Within PET-MAD-S 1.6 (machine-learned potential), F₆GeKRb [#156] is found to have an elastic constant C44 of 13.20 GPa, a Poisson's ratio (Hill average) of 0.275, a longitudinal speed of sound in a polycrystal of 3.756 km/s, a transverse speed of sound in a polycrystal of 2.094 km/s and an elastic Debye temperature of 282.6 K. Within optB88-vdW, the (100) surface plane of ordered Ge₀.₈Si₀.₂ [#12] (17.4 Å film, hydrogen-capped) is found to have an ionization potential of 4.24 eV. Within PBE+D3(BJ), AlInSSe [#156] is found to have a lattice constant a of 3.783 Å, a lattice constant c of 16.17 Å, a density of 4.191 g/cm³, a mean distance to the nearest neighbour of 2.493 Å and a mean distance from Al to its 4 nearest neighbours of 2.478 Å. The (001) surface plane of ordered Hf₀.₅Ti₀.₅Si₂ [#12] (21.7 Å film) was studied in r²SCAN, where its calculated band gap equals 0.00 eV.